OFR2 run on Sb2As2Te3 [#6], pressure: 6 GPa (remark: doubtful) finished: density of states within about 0.4 eV of the Fermi level = 0.212 states/eV per atom
GGA-PBEsol run on Zr10MnW [P-1] finished: density of states within about 0.4 eV of the Fermi level = 1.277 states/eV per atom, shear modulus (Hill average) = 36.69 GPa, Young's modulus (Hill average) = 98.60 GPa, Poisson's ratio (Hill average) = 0.344, longitudinal speed of sound in a polycrystal = 4.451 km/s, transverse speed of sound in a polycrystal = 2.172 km/s
GGA-PBEsol run on YMn2Co2 [#139], -1% (110) biaxial strain (remark: doubtful) finished: density of states within about 0.4 eV of the Fermi level = 0.968 states/eV per atom, largest spin moment on one atom = 2.458 μB, energy relative to the unstrained cell = 2.299 meV/atom, mean in-plane stress, positive in tension = -2.324 GPa
HSE06+D3(BJ) run on C18H10F2N2O4 [#2] finished: density of states within about 0.4 eV of the Fermi level = 0.078 states/eV per atom
r²SCAN run on HfMoSn2S8 [#12], +1.6% biaxial strain in (001), no Poisson relaxation finished: density of states within about 0.4 eV of the Fermi level = 0.438 states/eV per atom, energy relative to the unstrained cell = 3.463 meV/atom, mean in-plane stress, positive in tension = 1.577 GPa
LDA run on VZrPt2S8 [P3m1], at 0.5 GPa finished: density of states within about 0.4 eV of the Fermi level = 0.311 states/eV per atom, spin polarisation near the Fermi level = 56.09 %, largest spin moment on one atom = 1.244 μB
r²SCAN+SOC run on tantalum monoxide [#119] finished: density of states within about 0.4 eV of the Fermi level = 0.603 states/eV per atom
r²SCAN run on NbMo2SiC4 [P3m1], P3m1 order with 30% unlike pairs (remark: doubtful) finished: density of states within about 0.4 eV of the Fermi level = 0.498 states/eV per atom, energy relative to the P3m1 order with 20% unlike pairs = 14.02 meV/atom
HSE run on YIrAgAl5 [#12], -1% strain applied along the [010] axis finished: density of states within about 0.4 eV of the Fermi level = 0.278 states/eV per atom, energy relative to the unstrained cell = 0.656 meV/atom, uniaxial stress, positive in tension = -1.316 GPa
r²SCAN run on TaV2Mo3 [#139], fixed TaNb2Mo3 cell finished: density of states within about 0.4 eV of the Fermi level = 0.982 states/eV per atom
GGA-PBEsol run on CoAuAgSn2 [#156], NSP calculation finished: density of states within about 0.4 eV of the Fermi level = 0.459 states/eV per atom, energy relative to the ferromagnetic start = 0.11 meV per Co atom
r²SCAN run on NiVO4 [C2/m], -1.5% uniaxial strain along [010] finished: density of states within about 0.4 eV of the Fermi level = 0.190 states/eV per atom, spin polarisation near the Fermi level = 91.21 %, largest spin moment on one atom = 0.908 μB, energy relative to the unstrained cell = 1.351 meV/atom, uniaxial stress, positive in tension = -3.331 GPa
LDA run on V9O17 [P-1], -0.75% biaxial strain in the (001) plane (remark: doubtful: the cells may differ in a second way, such as a distortion that only some of them made, so their differences needn't come from the stated change) finished: density of states within about 0.4 eV of the Fermi level = 0.587 states/eV per atom, largest spin moment on one atom = 1.279 μB
rev-vdW-DF2 run on SnW3Se8 [#44] finished: density of states within about 0.4 eV of the Fermi level = 0.244 states/eV per atom
LDA run on Au7Ni2In2 [C2/m], on the lattice of Au7Ag2In2 finished: density of states within about 0.4 eV of the Fermi level = 0.793 states/eV per atom, spin polarisation near the Fermi level = -38.97 %, largest spin moment on one atom = 0.469 μB
r²SCAN run on Rh2ZnNiBi8 [I4/mmm] finished: density of states within about 0.4 eV of the Fermi level = 0.365 states/eV per atom
mTASK run on ordered Sr0.5Ca0.5IrIn4 [#25] finished: density of states within about 0.4 eV of the Fermi level = 0.230 states/eV per atom
GGA-PBEsol run on Sc2Co3Ir3B4 [#191], +2.25% [1-100]/[0001] shear strain finished: density of states within about 0.4 eV of the Fermi level = 0.546 states/eV per atom, largest spin moment on one atom = 0.000 μB, energy relative to the unstrained cell = 2.471 meV/atom, shear stress = 3.054 GPa
WC run on gallium antimonide [#205] finished: density of states within about 0.4 eV of the Fermi level = 0.181 states/eV per atom
LDA run on Ag12In3Sn [#123] finished: density of states within about 0.4 eV of the Fermi level = 0.299 states/eV per atom
LDA run on Ti6Nb3FeRu2 [#65] finished: density of states within about 0.4 eV of the Fermi level = 0.892 states/eV per atom
GGA-PBEsol run on Cu3AsS3Se [#38] finished: density of states within about 0.4 eV of the Fermi level = 0.333 states/eV per atom, energy relative to the Cm order = 0.969 meV/atom
SCAN run on MgNi2Te3 [P6322], -0.8% biaxial strain in the (0001) plane finished: density of states within about 0.4 eV of the Fermi level = 0.571 states/eV per atom
WC run on Pb3Nb2HfO9 [#164] finished: density of states within about 0.4 eV of the Fermi level = 0.345 states/eV per atom